r2SCAN+rVV10 predicts that (Ca, F) co-doped rutile TiO2 with 1 Ca replacing Ti and 2 F replacing O in 16 formula units (lowest arrangement found, stress-free, space group P1) (remark: not checked against measurements; the rutile cell can't hold a distortion that may lower it) has a theoretical bandgap energy of 2.3 eV.

r2SCAN+rVV10 predicts that the reaction O-H* + CoCp2 → O-Co(C5H5)* + CpH (CoCp2 = bis(cyclopentadienyl)cobalt) at a full inhibitor layer of bis(dimethylamino)dimethylsilane (bound by SiMe2(NMe2)2 + H* → SiC4H12N* + C2H7N; 2.1 per nm²), less one molecule per cell, on amorphous SiO2 surface with an OH density of 4.1 nm⁻² (1.45 nm² cell) (remark: not checked against measurements; from a constrained structure, not a true saddle; one patch of a glass that a learned potential made; the reference layer relaxed to a lower form; the slab has a lower form) has a ΔE‡ relative to the separated reactants of 0.78 eV, an activation energy from the adsorbed state of 1.44 eV and a transition-state destabilization by the inhibitor (positive if raised), inhibited minus uninhibited surface at their respective best sites of 0.76 eV.

transition-state theory on r2SCAN+rVV10 predicts that bis(cyclopentadienyl)ruthenium adsorbed on a full inhibitor layer of bis(dimethylamino)dimethylsilane (bound by SiMe2(NMe2)2 → SiC4H12N* + C2H6N*; 1.1 per nm²) on clean (100)-oriented TiN surface (1.78 nm² cell, gas at 10 Pa) (remark: not checked against measurements; its electronic state is in doubt; with estimated vibrations) has a log10(equilibrium coverage) of the molecularly adsorbed species at 250 °C, as a fraction of sites and with reactions neglected of -7.0.

r2SCAN on PBEsol geometries predicts that randomly placed Nb vacancies in NbSi2 in P6222 (5.8 per 100 lattice sites, or 17% of the Nb sites) has a N(E_F) of 0.29 states/(eV atom).